When the aqueous cleavage of the Si-O bond of Si(OH)3-OGa(OH)2(H2O) (a cluster model of a silicate of Ga) by F⁻ (3 further explicit waters, etchant at 1 mol/L, associative path) is calculated with PBE0-D3(BJ)/SMD//B3LYP-D4 (remark: this method missed its lab check; a lower path may exist; the metal has fewer neighbors than in many solids, so may react far more easily than its film; the metal may hold too few waters; forms with a further bridge, which can be much lower, were left out), the log10 of the Eyring rate per bond in s⁻¹ (25 °C, 1 mol/L of etchant) is 0.5.
We ran PBE0-D3(BJ)/SMD//B3LYP-D4 on H3O⁺-assisted cleavage of the Zr–N bond in ZrF3-NH2 (a model cluster for the oxidized zirconium nitride surface) by HF in water (3 further explicit waters, etchant at 1 mol/L, its parts already together, a path on which the metal first binds the new group) (remark: this method missed its lab check; the change with temperature is unreliable; the metal has fewer neighbors than in many solids, so may react far more easily than its film; the metal may hold too few waters; ωB97M-V's barriers on metals are below measured ones) and found that its log10 of the Eyring rate per bond in s⁻¹ (80 °C, 1 mol/L of preassociated etchant) is 4.3.
We ran ωB97M-V/C-PCM//B3LYP-D4 on water attack on cluster-modeled SnO2 (Sn(OH)3-OSn(OH)3) with Sn-O bond rupture in aqueous solution (4 further explicit waters, in pure water, hydrolysis) (remark: this method missed its lab check; the change with temperature is unreliable; the metal has fewer neighbors than in many solids, so may react far more easily than its film; the metal may hold too few waters; ωB97M-V's barriers on metals are below measured ones; forms with a further bridge, which can be much lower, were left out) and found that its log10 of the Eyring rate per bond in s⁻¹ (80 °C, in pure water) is 5.6 and its log10 of the Eyring rate per bond in s⁻¹ (160 °C, in pure water) is 7.0.
When Si-H scission by HF (aq., Si(SiH3)3-H cluster for Si) (no further explicit waters, etchant at 1 mol/L, direct path with no adduct) is calculated with r2SCAN-D4/SMD//B3LYP-D4 (remark: this method missed its lab check; the change with temperature is unreliable), the log10 of the Eyring rate per bond in s⁻¹ (80 °C, 1 mol/L of etchant) is -12.1.
We ran r2SCAN-D4/SMD//B3LYP-D4 on the aqueous cleavage of the Si-O bond of Si(OSiH3)F2-OSiH3 (a cluster model of SiO2) by H3PO4 (6 further explicit waters, etchant at 1 mol/L, associative path) (remark: this method missed its lab check; the change with temperature is unreliable) and found that its log10 of the Eyring rate per bond in s⁻¹ (80 °C, 1 mol/L of etchant) is 1.7 and its log10 of the Eyring rate per bond in s⁻¹ (160 °C, 1 mol/L of etchant) is 1.6.
When Si-Si bond oxidation in an aqueous medium with HO2⁻ as the oxidant (silicon represented by a SiH(SiH3)2-SiH3 cluster) (2 further explicit waters, etchant at 1 mol/L, multistep oxidation) is calculated with PBE0-D3(BJ)/SMD//B3LYP-D4 (remark: this method missed its lab check; the change with temperature is unreliable), the log10 of the Eyring rate per bond in s⁻¹ (80 °C, 1 mol/L of etchant) is 4.0.
When water-induced Ge–Ge bond scission in the GeH2(GeH3)-GeH3 cluster model of germanium in aqueous solution (no further explicit waters, etchant at 1 mol/L, direct path with no adduct) is calculated with ωB97M-V/C-PCM//B3LYP-D4 (remark: this method missed its lab check; the change with temperature is unreliable; ωB97M-V's barriers for Ge and SiGe are far above those from measured etch rates), the log10 of the Eyring rate per bond in s⁻¹ (80 °C, in pure water) is -17.7 and the log10 of the Eyring rate per bond in s⁻¹ (160 °C, in pure water) is -12.7.
When the aqueous oxidation of the Si-Ge bond of SiH2(OH)-GeH3 (a cluster model of SiGe) by H2SO5 (3 further explicit waters, etchant at 1 mol/L, its parts already together, multistep oxidation) is calculated with ωB97M-V/C-PCM//B3LYP-D4 (remark: this method missed its lab check; the change with temperature is unreliable; a lower path may exist; ωB97M-V's barriers for Ge and SiGe are far above those from measured etch rates), the log10 of the Eyring rate per bond in s⁻¹ (80 °C, 1 mol/L of preassociated etchant) is -3.6 and the log10 of the Eyring rate per bond in s⁻¹ (130 °C, 1 mol/L of preassociated etchant) is -2.7.
We ran LC-ωPBE-D3(BJ)/SMD//B3LYP-D4 on water attack on cluster-modeled TiO2 (Ti(OH)2F-OTi(OH)3) with Ti-O bond rupture in aqueous solution (3 further explicit waters, in pure water, hydrolysis) (remark: this method missed its lab check; the change with temperature is unreliable; the metal has fewer neighbors than in many solids, so may react far more easily than its film; the metal may hold too few waters; ωB97M-V's barriers on metals are below measured ones; forms with a further bridge, which can be much lower, were left out) and found that its log10 of the Eyring rate per bond in s⁻¹ (80 °C, in pure water) is 7.4 and its log10 of the Eyring rate per bond in s⁻¹ (160 °C, in pure water) is 6.5.
When the reaction of the SiGe model cluster GeH(OH)2-SiH3 with HF2⁻ and NH4⁺ in water that breaks the Ge–Si bond (3 further explicit waters, etchant at 1 mol/L, its parts already together, associative path) is calculated with r2SCAN-D4/SMD//B3LYP-D4 (remark: this method missed its lab check; the change with temperature is unreliable; ωB97M-V's barriers for Ge and SiGe are far above those from measured etch rates), the log10 of the Eyring rate per bond in s⁻¹ (80 °C, 1 mol/L of preassociated etchant) is -9.8.
When the aqueous oxidation of the Si-Si bond of SiF3-SiH2BH3⁻ (a cluster model of boron-doped silicon) by HO2⁻ (3 further explicit waters, etchant at 1 mol/L, multistep oxidation) is calculated with ωB97M-V/C-PCM//B3LYP-D4 (remark: this method missed its lab check; the change with temperature is unreliable; continuum solvation is poor at so high a charge), the log10 of the Eyring rate per bond in s⁻¹ (80 °C, 1 mol/L of etchant) is 6.5.
We ran r2SCAN-D4/SMD//B3LYP-D4 on F⁻ attack on a Si(OH)2F-OSi(OH)3 cluster representing SiO2 with Si–O bond rupture in aqueous medium (4 further explicit waters, etchant at 1 mol/L, associative path) (remark: this method missed its lab check; the change with temperature is unreliable) and found that its log10 of the Eyring rate per bond in s⁻¹ (80 °C, 1 mol/L of etchant) is 4.1.
We ran ωB97M-V/C-PCM//B3LYP-D4 on the oxidation of the Si–H bond in SiH(OH)2-H by peracetic acid in aqueous solution (3 further explicit waters, etchant at 1 mol/L, multistep oxidation) (remark: this method missed its lab check; the change with temperature is unreliable) and found that its log10 of the Eyring rate per bond in s⁻¹ (80 °C, 1 mol/L of etchant) is -4.5.
When H2O2/HCl oxidation of the Ge-H bond in the germanium cluster model Ge(GeH3)3-H, in water (3 further explicit waters, etchant at 1 mol/L, its parts already together, one-step oxidation) is calculated with LC-ωPBE-D3(BJ)/SMD//B3LYP-D4 (remark: this method missed its lab check; the change with temperature is unreliable; ωB97M-V's barriers for Ge and SiGe are far above those from measured etch rates), the log10 of the Eyring rate per bond in s⁻¹ (80 °C, 1 mol/L of preassociated etchant) is -9.6.
We ran DLPNO-CCSD(T)/CBS//B3LYP-D4 plus ωB97M-V/SMD solvation on Si-Sn bond oxidation in an aqueous medium with H2O2 as the oxidizing agent (SiGeSn represented by a SiH2(OH)-SnH3 cluster) (3 further explicit waters, etchant at 1 mol/L, multistep oxidation) (remark: this method missed its lab check; the change with temperature is unreliable) and found that its log10 of the Eyring rate per bond in s⁻¹ (80 °C, 1 mol/L of etchant) is -2.0.
When the aqueous oxidation of the Si-H bond of SiH2(SiH3)-H (a cluster model of silicon) by H2O2 with HF (3 further explicit waters, etchant at 1 mol/L, its parts already together, multistep oxidation) is calculated with LC-ωPBE-D3(BJ)/SMD//B3LYP-D4 (remark: this method missed its lab check; the change with temperature is unreliable), the log10 of the Eyring rate per bond in s⁻¹ (80 °C, 1 mol/L of preassociated etchant) is -11.0.
When the reaction in which H2SO5 oxidises the Ge–Ge bond of the germanium model fragment GeH(GeH3)(OH)-GeH3 in an aqueous medium (3 further explicit waters, etchant at 1 mol/L, its parts already together, multistep oxidation) is calculated with PBE0-D3(BJ)/SMD//B3LYP-D4 (remark: this method missed its lab check; the change with temperature is unreliable; B3LYP-D4 and ωB97M-V disagree, so the saddle may be misplaced; ωB97M-V's barriers for Ge and SiGe are far above those from measured etch rates), the log10 of the Eyring rate per bond in s⁻¹ (80 °C, 1 mol/L of preassociated etchant) is -1.7 and the log10 of the Eyring rate per bond in s⁻¹ (130 °C, 1 mol/L of preassociated etchant) is -0.9.
When the aqueous cleavage of the Si-H bond of Si-H at a corner of a ten-atom cage cut from silicon and capped with H, as on a (111) face (a cluster model of silicon) by HF with H3O⁺ (3 further explicit waters, etchant at 1 mol/L, its parts already together, direct path with no adduct) is calculated with LC-ωPBE-D3(BJ)/SMD//B3LYP-D4 (remark: this method missed its lab check; the change with temperature is unreliable), the log10 of the Eyring rate per bond in s⁻¹ (80 °C, 1 mol/L of preassociated etchant) is -11.1.
When the cleavage of the Sc–N bond by aqueous HF2⁻ in the ScF2(H2O)-NHSc(OH)2(H2O) cluster model of ScN (3 further explicit waters, etchant at 1 mol/L, a path on which the metal first binds the new group) is calculated with PBE0-D3(BJ)/SMD//B3LYP-D4 (remark: this method missed its lab check; the change with temperature is unreliable; the metal has fewer neighbors than in many solids, so may react far more easily than its film; the metal may hold too few waters; ωB97M-V's barriers on metals are below measured ones; forms with a further bridge, which can be much lower, were left out), the log10 of the Eyring rate per bond in s⁻¹ (80 °C, 1 mol/L of etchant) is 7.4.
We ran LC-ωPBE-D3(BJ)/SMD//B3LYP-D4 on Si–O bond scission in Si(OSiH3)2(CH3)–OSiH3 (low-k SiCOH cluster model) by H3PO4 together with H3O⁺ in water (3 further explicit waters, etchant at 1 mol/L, its parts already together, direct path with no adduct) (remark: this method missed its lab check; the change with temperature is unreliable) and found that its log10 of the Eyring rate per bond in s⁻¹ (80 °C, 1 mol/L of preassociated etchant) is 0.3 and its log10 of the Eyring rate per bond in s⁻¹ (160 °C, 1 mol/L of preassociated etchant) is 0.7.
We ran PBE0-D3(BJ)/SMD//B3LYP-D4 on Ge-Si bond oxidation in an aqueous medium with H2O2 as the oxidizing agent (SiGe represented by a GeH2(SiH3)-SiH3 cluster) (no further explicit waters, etchant at 1 mol/L, one-step oxidation) (remark: this method missed its lab check; the change with temperature is unreliable; another saddle is lower in this method; ωB97M-V's barriers for Ge and SiGe are far above those from measured etch rates) and found that its log10 of the Eyring rate per bond in s⁻¹ (80 °C, 1 mol/L of etchant) is -12.5.
We ran r2SCAN-D4/SMD//B3LYP-D4 on F⁻ cleavage of Si-C in Si(OH)3-C6H5(aq), a cluster model of a low-κ film as made or after plasma (3 further explicit waters, etchant at 1 mol/L, associative path) (remark: this method missed its lab check; the change with temperature is unreliable) and found that its log10 of the Eyring rate per bond in s⁻¹ (80 °C, 1 mol/L of etchant) is -6.6.
We ran ωB97M-V/C-PCM//B3LYP-D4 on the aqueous cleavage of the Si-O bond of Si(OH)3-OGe(OH)3 (a cluster model of SiGe's oxide) by HO2⁻ (keeping its O-O bond) (3 further explicit waters, etchant at 1 mol/L, associative path) (remark: this method missed its lab check; the change with temperature is unreliable) and found that its log10 of the Eyring rate per bond in s⁻¹ (80 °C, 1 mol/L of etchant) is 4.8.
When the Si(OSiH3)(SiH3)2-H + ClO⁻ reaction in water oxidizing the Si-H bond (cluster model of silicon's native oxide) (3 further explicit waters, etchant at 1 mol/L, multistep oxidation) is calculated with r2SCAN-D4/SMD//B3LYP-D4 (remark: this method missed its lab check; the change with temperature is unreliable; only the oxidant's O transfer was searched, and its Cl transfer may be much faster), the log10 of the Eyring rate per bond in s⁻¹ (80 °C, 1 mol/L of etchant) is 6.3.
When Ge-Si bond oxidation in an aqueous medium with H2SO5 as the oxidizing agent (SiGe represented by a GeH3-SiH3 cluster) (3 further explicit waters, etchant at 1 mol/L, its parts already together, one-step oxidation) is calculated with r2SCAN-D4/SMD//B3LYP-D4 (remark: this method missed its lab check; the change with temperature is unreliable; another saddle is lower in this method; ωB97M-V's barriers for Ge and SiGe are far above those from measured etch rates), the log10 of the Eyring rate per bond in s⁻¹ (80 °C, 1 mol/L of preassociated etchant) is -1.5 and the log10 of the Eyring rate per bond in s⁻¹ (130 °C, 1 mol/L of preassociated etchant) is -0.8.
When Hf silicate Hf-O scission by OH⁻ (HfF3-OSi(OH)3 cluster, aqueous phase) (3 further explicit waters, etchant at 1 mol/L, hydrolysis) is calculated with PBE0-D3(BJ)/SMD//B3LYP-D4 (remark: this method missed its lab check; the change with temperature is unreliable; the metal has fewer neighbors than in many solids, so may react far more easily than its film; the metal may hold too few waters; ωB97M-V's barriers on metals are below measured ones; forms with a further bridge, which can be much lower, were left out), the log10 of the Eyring rate per bond in s⁻¹ (80 °C, 1 mol/L of etchant) is 6.2.
We ran ωB97M-V/C-PCM//B3LYP-D4 on the aqueous cleavage of the Si-N bond of Si(NHSiH3)(OH)2-NHSiH3 (a cluster model of silicon nitride) by H3PO4 with H3O⁺ (3 further explicit waters, etchant at 1 mol/L, its parts already together, associative path) (remark: this method missed its lab check; the change with temperature is unreliable; ωB97M-V's Si-N barriers are far below those from measured etch rates) and found that its log10 of the Eyring rate per bond in s⁻¹ (80 °C, 1 mol/L of preassociated etchant) is 7.4 and its log10 of the Eyring rate per bond in s⁻¹ (160 °C, 1 mol/L of preassociated etchant) is 6.3.
When aqueous W-O scission with H3PO4 as the etching species (WO2(OH)-OWO2OH cluster for WO3) (3 further explicit waters, etchant at 1 mol/L, a path on which the metal first binds the new group) is calculated with ωB97M-V/C-PCM//B3LYP-D4 (remark: this method missed its lab check; the metal has fewer neighbors than in many solids, so may react far more easily than its film; the metal may hold too few waters; ωB97M-V's barriers on metals are below measured ones; forms with a further bridge, which can be much lower, were left out), the log10 of the Eyring rate per bond in s⁻¹ (25 °C, 1 mol/L of etchant) is 0.2.
When the aqueous cleavage of the Si-O bond of Si(OH)3-OH by acetic acid (3 further explicit waters, etchant at 1 mol/L, associative path) is calculated with LC-ωPBE-D3(BJ)/SMD//B3LYP-D4 (remark: this method missed its lab check; rough, as its top isn't a saddle), the log10 of the Eyring rate per bond in s⁻¹ (25 °C, 1 mol/L of etchant) is 0.8.
When the aqueous-phase reaction Sc(OH)2(H2O)-NHSc(OH)2(H2O) + H2O2 breaking the Sc-N bond but not the O-O bond of H2O2 (cluster model of ScN) (3 further explicit waters, etchant at 1 mol/L, a path on which the metal first binds the new group) is calculated with ωB97M-V/C-PCM//B3LYP-D4 (remark: this method missed its lab check; the change with temperature is unreliable; the metal has fewer neighbors than in many solids, so may react far more easily than its film; the metal may hold too few waters; ωB97M-V's barriers on metals are below measured ones; forms with a further bridge, which can be much lower, were left out), the log10 of the Eyring rate per bond in s⁻¹ (80 °C, 1 mol/L of etchant) is 4.3.
When Ge-Cl cleavage by HCl(aq) in Ge(OH)3-Cl (3 further explicit waters, etchant at 1 mol/L, its parts already together, associative path) is calculated with ωB97M-V/C-PCM//B3LYP-D4 (remark: this method missed its lab check; the change with temperature is unreliable), the log10 of the Eyring rate per bond in s⁻¹ (80 °C, 1 mol/L of preassociated etchant) is 8.4.
When the aqueous-phase oxidation of the silicon–germanium bond in SiH(GeH3)(OH)-GeH3 (a model cluster for SiGe) using H2O2 as the oxidant along with HF (3 further explicit waters, etchant at 1 mol/L, its parts already together, multistep oxidation) is calculated with PBE0-D3(BJ)/SMD//B3LYP-D4 (remark: this method missed its lab check; the change with temperature is unreliable; ωB97M-V's barriers for Ge and SiGe are far above those from measured etch rates), the log10 of the Eyring rate per bond in s⁻¹ (80 °C, 1 mol/L of preassociated etchant) is 0.0.